Simulation summary

tantalum tellurium oxide glass (Ta₀.₅₁Te₀.₄₉O₂.₂₅₅) / r2SCAN+rVV10 (remark: a learned potential made the glass) / density: 6.53 g/cm³